Computed values

[HSEsol] Cd15Zn16GaPTe31 (Cm): calculated energy band gap = 1.69 eV